Calculated properties

With DFT-HSE06, we obtain for ZnAlAsS(112̄0) (No. 160) (film thickness 3.9 Å) a surface energy of 0.49 J/m².

With TM, we obtain for the (1 0 0) face of IrB₂ (iridium diboride) (No. 59) (film thickness 7.8 Å) a surface energy of 2.32 J/m².